Formula & Symmetry & Functional & Result \\
\hline
aluminum vanadium oxide (Al2VO5) & #63 & r2SCAN & heat of formation -3.01 eV atom⁻¹ \\
magnesium nickel vanadium oxide (Mg13Ni4VO18) & #12 & r2SCAN+U & calculated density 4.41 g/cm³; energy relative to competing phases 33 meV atom⁻¹ \\